Computed values

PET-OMAD-S (machine-learned potential) predicts that Sn4HgCdPb2Se8 (P2/m, #10) (remark: doubtful: the cell and its end members may not have kept one structure) has an energy of mixing from PbCdSn2Se4 and PbHgSn2Se4 in the Cccm structure of -0.885 meV/atom.